Computed values

ωB97X-D3(BJ) gives gaseous IF3⁻ (doublet, anion of: iodine trifluoride) a charge on the I atom from Hirshfeld population analysis (HPA) of 0.21 e, a lowest Hirshfeld partial charge on any F atom of -0.44 e, a most positive Hirshfeld charge on a single F atom of -0.39 e, a net Hirshfeld spin population at the I site of 0.60, a least positive Hirshfeld spin population of any fluorine atom of 0.04 and a maximum Hirshfeld spin population on a single F atom of 0.33.